Calculated properties

Calculations on an O vacancy near the amorphous SiO2/β-Ga2O3(-201) interface (1.0 Å into the β-Ga2O3 from interface 1, at a site bonded to 3 Ga + 1 Si) with HISS (remark: one site in one model; a metastable level in HSE06; the same calculation in HSE06 missed its lab check) yield a transition level above valence band of β-Ga2O3 (+1/0) of 4.21 eV. With RPBE//rev-vdW-DF2, we obtain for Ru(CH3)F4 adsorbed on Al/Ru-terminated RuAl(110) (remark: the same calculation in rev-vdW-DF2 missed its lab check; some starts fell apart, so it may be short-lived) a formation energy (against Ru(s), CH4(g), HF(g) and H2(g)) of 1.04 eV. Calculations on the Si_Hf–Vac_O center in zircon-type HfSiO4 (charge -1, spin 1/2, about C1 symmetry, nucleus: O with 1 Si at 1.60 Å and 1 Hf at 2.06 Å, 2.42 Å from the atom with the most spin) with PBEsol on HSE06 geometries yield an isotropic ¹⁷O hyperfine coupling a of -29.0 MHz, an axial ¹⁷O hyperfine coupling b (A∥ = a + 2b) of -4.53 MHz, a quadrupole coupling eQVzz/h of ¹⁷O of -3.00 MHz and a net spin on the atom (in its Voronoi cell) of 0.039 electrons. Calculations on the reaction SiH3CH3* → CH3* + SiH3* on Co/Si-terminated CoSi(100) precovered with 8.5 Cl per nm² (1.17 nm² cell) with harmonic transition-state theory on RPBE//rev-vdW-DF2 (remark: the surface itself rearranges; the saddle has no imaginary mode on a rigid slab; the layer rearranges into a higher form than its reference, and a lower one may exist; the reactant is unbound in this method, so this means little) yield a log10 of the forward rate constant in s⁻¹ (200 °C) of -32.8, a log10 of the forward rate constant in s⁻¹ (300 °C) of -25.5 and a log10 of the forward rate constant in s⁻¹ (400 °C) of -20.4. Calculations on the Bi_Si defect in sinoite (Si2N2O) (overall spin moment 1 μB when the defect charge is 0, 0 μB when it is -1) with DFT (r2SCAN) (remark: such energies were too low in their lab check) yield a vertical emission energy if radiative (electron capture at charge 0) of 2.71 eV, a vertical photoionization energy (electron release from charge -1) of 4.72 eV, a vertical emission energy if radiative (hole capture at charge -1) of 0.91 eV and a vertical photoionization energy (hole release from charge 0) of 2.91 eV. Calculations on cubic CoAl (Pm-3m) (under uniaxial tension along [221], all other stress components relaxed) with DFT (r2SCAN) (remark: run without spin, though a magnetic state lies lower at the highest stress) yield a volume change (at 1% tensile strain) of 0.6 %, a volume change (at 2.5% tensile strain) of 1.6 %, a volume change (at 5% tensile strain) of 3.2 %, a volume change (at 7.5% tensile strain) of 4.8 %, a volume change (at 10% tensile strain) of 6.3 % and a volume change (at 12.5% tensile strain) of 8.0 %. Calculations on the reaction NH3(g) → NH2* + H* (dissociative adsorption) at neighbouring atoms of two dimers in one row (bare Si and bare Si) on unpassivated, adsorbate-free Si(001) surface, 2×1 (lateral cell area of 2.36 nm²) with rev-vdW-DF2//r2SCAN+rVV10 (remark: r2SCAN+rVV10 missed its lab check on barriers; a state with two lone dangling bonds may have a lower, spin-polarized form) yield an activation barrier (from the adsorbed state) of 0.82 eV, a transition-state energy (relative to the separated reactants) of -0.65 eV and a reverse barrier of 1.09 eV. With DLPNO-CCSD(T)/CBS//B3LYP-D4 plus ωB97M-V/SMD solvation with no outer waters, we obtain for the reaction [NbO(C2H3O2)(OH)2(H2O)2] + C2H4O2 ⇌ [NbO(C2H3O2)(C2H4O2)(OH)2(H2O)] + H2O in aqueous solution (ligand, in any protonation state: acetate) (remark: not checked against measurements, and ωB97M-V/SMD's mean absolute error on binding constants is 9.3 log units) a log10 of the equilibrium constant at 25 °C of -1.9. Calculations on an In atom (bonded to 5 O at 2.03 to 2.49 Å) in amorphous indium-gallium oxide (1:1 In:Ga) (defect-free, melt-quenched sample 7) with r2SCAN with semicore states (remark: such values missed their lab check, which had only other elements; a learned potential made the glass) yield a quadrupole coupling C_Q of ¹¹⁵In of 288 MHz. Calculations on an O atom (neighbours In at 2.06 Å (which has 3 O), In at 2.19 Å (6 O), In at 2.20 Å (6 O); 1.71 Å from the defect) at an O vacancy with two H 4.1 and 4.2 Å away (charge 0; as two H on metals; the missing O was bonded to 4 In; the metals nearest to the vacant site are In at 2.3 Å, In at 2.6 Å, In at 2.6 Å, In at 2.8 Å and Zn at 3.0 Å) in amorphous In-Zn oxide (In:Zn = 1:2) with LAK on r2SCAN geometries (remark: such values missed their lab check; a learned potential made the glass) yield a quadrupole coupling C_Q of ¹⁷O of 4.14 MHz and a field-gradient asymmetry η of 0.67. Calculations on the gas-phase reaction WBr3Cl2 + HCl → WBr2Cl3 + HBr with PBE0-D3(BJ)//ωB97X-D3(BJ) (remark: the same calculation in ωB97M-V missed its lab check on activation energies; the saddle lies below the separated products; strong spin-orbit coupling is left out) yield an activation enthalpy at 298 K (from separated reactants, doublet path) of -0.7 kJ/mol. Calculations on the Si_i defect in hexagonal Pd2Si (P-62m) with DFT (r2SCAN) (remark: not checked against measurements; the vibrations may not be converged with the k-points; a lower path may exist; the crystal distorts easily, so it may depend on the cell; may be far off, as the crystal is nearly unstable) yield a Vineyard attempt frequency (in the basal plane) of 58 THz.